Simulation summary

Calculations on an O atom (neighbours Ga at 1.82 Å (which has 4 O), Zn at 1.94 Å (4 O), Zn at 2.00 Å (4 O), Zn at 2.27 Å (4 O); 2.47 Å from the defect) at interstitial H (charge 0; as H on metal; nearest metals Zn at 1.8 Å, Zn at 1.8 Å, Zn at 2.5 Å, Zn at 2.6 Å and Ga at 2.8 Å) in low-density amorphous InGaZnO4 (5.53 g/cm³) with LAK on r²SCAN geometries (remark: a learned potential made the glass; the structure isn't a minimum in HSE06; this form is never the stable one in HSE06) yield an isotropic hyperfine interaction constant of the ¹⁷O nucleus of -30.7 MHz, a ¹⁷O hyperfine principal value (smallest in magnitude) of -12.1 MHz, a principal ¹⁷O hyperfine coupling constant of intermediate magnitude of -12.3 MHz and a ¹⁷O hyperfine tensor eigenvalue of greatest magnitude of -67.8 MHz.
With LAK on r²SCAN geometries, we obtain for an O atom (neighbours Ga at 1.88 Å (which has 4 O), Ga at 1.89 Å (4 O), Ga at 2.09 Å (4 O); 2.35 Å from the defect) at an O vacancy holding one H (charge 0; as H on metal; the missing O was bonded to 3 Ga; nearest metals Ga at 1.8 Å, Ga at 1.8 Å, Ga at 2.5 Å, Ga at 3.1 Å and Ga at 3.4 Å) in a-Ga2O3 (remark: not checked against measurements; a learned potential made the glass; this form is never the stable one in HSE06) an isotropic hyperfine interaction constant of the ¹⁷O nucleus of -85.0 MHz, a ¹⁷O hyperfine principal value (smallest in magnitude) of -76.0 MHz, a principal ¹⁷O hyperfine coupling constant of intermediate magnitude of -76.0 MHz and a ¹⁷O hyperfine tensor eigenvalue of greatest magnitude of -104 MHz.